First-principles data

VCuZnAl (P4mm) was studied in r2SCAN, where its Vzz(V) equals 0.36 ×10²¹ V/m², its (Vxx − Vyy)/Vzz at the V site equals 0.00, its magnitude of CQ(V) equals 0.449 MHz, its V NQR frequency ν_NQR (highest line) equals 0.096 MHz, its Vzz(Cu) equals 1.69 ×10²¹ V/m² and its (Vxx − Vyy)/Vzz at the Cu site equals 0.00.
Ba2CuAu3Sn4 (P-4m2) was studied in r2SCAN, where its Vzz(Ba) equals 3.71 ×10²¹ V/m², its (Vxx − Vyy)/Vzz at the Ba site equals 0.11, its magnitude of CQ(Ba) equals 21.2 MHz, its Ba NQR frequency ν_NQR (highest line) equals 10.6 MHz, its Vzz(Cu) equals -1.13 ×10²¹ V/m² and its (Vxx − Vyy)/Vzz at the Cu site equals 0.00.
Ta4Zn5 (I4/mmm) was studied in r2SCAN, where its Vzz(Ta) equals -10.4 ×10²¹ V/m², its (Vxx − Vyy)/Vzz at the Ta site equals 0.84, its magnitude of CQ(Ta) equals 799 MHz and its Ta NQR frequency ν_NQR (highest line) equals 158 MHz.
Within r2SCAN+rVV10, Y6ZnBi2 (P-62m) is found to have a Vzz(Zn) of -2.92 ×10²¹ V/m², a (Vxx − Vyy)/Vzz at the Zn site of 0.00, a magnitude of CQ(Zn) of 8.62 MHz, a Zn NQR frequency ν_NQR (highest line) of 2.59 MHz, a Vzz(Bi) of -1.14 ×10²¹ V/m² and a (Vxx − Vyy)/Vzz at the Bi site of 0.00.